Simulation summary

Calculations on the P_Ru defect 1.3 Å beneath the Al-terminated (100) surface of RuAl with BEEF-vdW on rescaled rev-vdW-DF2 geometries (remark: the same calculation in rev-vdW-DF2 missed its lab check on pure metals; run without spin, though it may be magnetic; metastable, as the impurity lies over 1 eV lower away from the site) yield a ΔE_sub (P from PH3(g) − 3/2 H2(g), Ru to Ru(s)) of 1.47 eV and an energy of the impurity at this site relative to the same kind of site 4.3 Å deep (negative means more stable here) of 0.52 eV. Calculations on the Si-terminated ZrSi2(021) slab with O substituted at one Si site 0.4 Å below the surface (axes c < a < b, O relaxes off the site) with RPBE on rescaled rev-vdW-DF2 geometries (remark: the same calculation in rev-vdW-DF2 missed its lab check on pure metals) yield an E_f(O_Si) referenced to H2O(g) − H2(g) and solid Si of -0.58 eV and an energy of the impurity at this site relative to the same kind of site 5.3 Å deep (negative means more stable here) of -2.80 eV. With r2SCAN+rVV10 on rescaled rev-vdW-DF2 geometries, we obtain for Ge in place of one Si atom 2.7 Å below the Si-terminated hexagonal MoSi2(10-11) surface (remark: the same calculation in rev-vdW-DF2 missed its lab check on pure metals) a Ge-for-Si substitution energy vs. solid germanium and silicon of 0.64 eV and an energy of the impurity at this site relative to the same kind of site 4.5 Å deep (negative means more stable here) of -0.02 eV. Calculations on Sb in place of one Si atom 3.2 Å below the Si-terminated Mo3Si(110) surface with BEEF-vdW on rescaled rev-vdW-DF2 geometries (remark: the same calculation in rev-vdW-DF2 missed its lab check on pure metals) yield a ΔE_sub (Sb from SbH3(g) − 3/2 H2(g), Si to Si(s)) of 0.52 eV. With rev-vdW-DF2, we obtain for P in place of one Al atom 2.9 Å below the Al-terminated NiAl(100) surface (remark: this method missed its lab check on pure metals; the clean slab may be magnetic) a ΔE_sub (P from PH3(g) − 3/2 H2(g), Al to Al(s)) of 0.96 eV. With RPBE on r2SCAN geometries, we obtain for W-site Mo in amorphous Ni55W45 (site average) (remark: not checked against measurements; a learned potential made the glass; only 1 site gave a value) a substitution energy relative to bulk Mo and bulk W of -0.09 eV. With BEEF-vdW on rescaled rev-vdW-DF2 geometries, we obtain for Ag substituting for one Al atom in the outermost atomic layer of Al-terminated θ-CuAl2(001) (remark: the same calculation in rev-vdW-DF2 missed its lab check on pure metals) an Ag-for-Al substitution energy vs. solid silver and aluminum of 0.08 eV and an energy of the impurity at this site relative to the same kind of site 4.7 Å deep (negative means more stable here) of -0.40 eV. With rev-vdW-DF2, we obtain for Ga substituting for one Cu atom at a depth of 3.6 Å in Cu(100) (remark: this method missed its lab check on pure metals) a ΔE_sub (Ga from GaH3(g) − 3/2 H2(g), Cu to Cu(s)) of -1.86 eV and an energy of the impurity at this site relative to the same kind of site 5.4 Å deep (negative means more stable here) of 0.01 eV. Calculations on the Si-terminated CoSi2(111) slab with Ag substituted at one Si site 1.5 Å below the surface (Ag moves off-site on relaxation) with RPBE on rescaled rev-vdW-DF2 geometries (remark: the same calculation in rev-vdW-DF2 missed its lab check on pure metals; the thin clean slab is slightly more stable with its upper planes slid) yield an Ag-for-Si substitution energy vs. solid silver and silicon of 1.28 eV and an energy of the impurity at this site relative to the same kind of site 6.1 Å deep (negative means more stable here) of -0.92 eV. Calculations on one W atom filling a single Si vacancy 5.0 Å beneath the Ni/Si-terminated (010) facet of NiSi (axes chosen so that b < a < c) with RPBE on rescaled rev-vdW-DF2 geometries (remark: the same calculation in rev-vdW-DF2 missed its lab check on pure metals) yield a W-for-Si substitution energy vs. solid tungsten and silicon of 3.13 eV. Calculations on Ti-site Ru in amorphous Ti42C17N41 (site average) with RPBE on r2SCAN geometries (remark: not checked against measurements; a learned potential made the glass) yield a substitution energy relative to bulk Ru and bulk Ti of 3.52 eV. Calculations on stepped Ru(10-15) with one Ru atom at a depth of 2.3 Å replaced by Cl with RPBE on rescaled rev-vdW-DF2 geometries (remark: the same calculation in rev-vdW-DF2 missed its lab check on pure metals; metastable, as the impurity lies over 1 eV lower away from the site) yield a Cl_Ru defect formation energy with chemical potentials fixed by gas-phase HCl minus ½ H2 for Cl and the elemental solid for Ru of 4.66 eV and an energy of the impurity at this site relative to the same kind of site 3.9 Å deep (negative means more stable here) of -0.09 eV.